First-principles data

DD-RSH-CAM predicts that an aluminum interstitial in 4H-SiC (remark: this charge state isn't settled) has an Al–C nearest-neighbour bond length for charge +3 of 1.88 Å, an Al–C nearest-neighbour bond length for charge +2 of 1.88 Å and an Al–C nearest-neighbour bond length for charge +1 of 1.84 Å.